We ran r²SCAN on orthorhombic Pd2Cu3Au [Cmmm, #65] and found that its ratio of absorption cross-section to particle volume for a small sphere suspended in water at wavelengths of 400 to 700 nm is 20 μm²/μm³ and its ratio of absorption cross-section to particle volume for a small sphere suspended in water at wavelengths of 700 to 1350 nm is 4.8 μm²/μm³.
We ran r²SCAN on hexagonal SrPt3Sn2 [P6/mmm, #191] and found that its ratio of absorption cross-section to particle volume for a small sphere suspended in water at wavelengths of 400 to 700 nm is 24 μm²/μm³ and its ratio of absorption cross-section to particle volume for a small sphere suspended in water at wavelengths of 700 to 1350 nm is 6.3 μm²/μm³.
When tetragonal Y5PtTe4 [I4/mmm, #139] is calculated with r2SCAN+rVV10, the ratio of absorption cross-section to particle volume for a small sphere suspended in water at wavelengths of 400 to 700 nm is 13 μm²/μm³ and the ratio of absorption cross-section to particle volume for a small sphere suspended in water at wavelengths of 700 to 1350 nm is 16 μm²/μm³.
When trigonal BaIn2Ge2 [P-3m1, #164] is calculated with r²SCAN, the ratio of absorption cross-section to particle volume for a small sphere suspended in water at wavelengths of 400 to 700 nm is 9.2 μm²/μm³ and the ratio of absorption cross-section to particle volume for a small sphere suspended in water at wavelengths of 700 to 1350 nm is 2.7 μm²/μm³.
We ran r²SCAN on monoclinic Sr3Ag2Zn4 [C2/m, #12] and found that its ratio of absorption cross-section to particle volume for a small sphere suspended in water at wavelengths of 400 to 700 nm is 27 μm²/μm³ and its ratio of absorption cross-section to particle volume for a small sphere suspended in water at wavelengths of 700 to 1350 nm is 6.5 μm²/μm³.
When tetragonal Gd2Sc2Ge2O [I4/mmm, #139] is calculated with r²SCAN, the ratio of absorption cross-section to particle volume for a small sphere suspended in water at wavelengths of 400 to 700 nm is 15 μm²/μm³ and the ratio of absorption cross-section to particle volume for a small sphere suspended in water at wavelengths of 700 to 1350 nm is 6.3 μm²/μm³.
We ran r²SCAN on tetragonal Ta5GaGe2 [I4/mcm, #140] and found that its ratio of absorption cross-section to particle volume for a small sphere suspended in water at wavelengths of 400 to 700 nm is 12 μm²/μm³ and its ratio of absorption cross-section to particle volume for a small sphere suspended in water at wavelengths of 700 to 1350 nm is 4.8 μm²/μm³.
We ran r²SCAN on SrIn2 [P63/mmc] and found that its ratio of absorption cross-section to particle volume for a small sphere suspended in water at wavelengths of 400 to 700 nm is 12 μm²/μm³ and its ratio of absorption cross-section to particle volume for a small sphere suspended in water at wavelengths of 700 to 1350 nm is 1.7 μm²/μm³.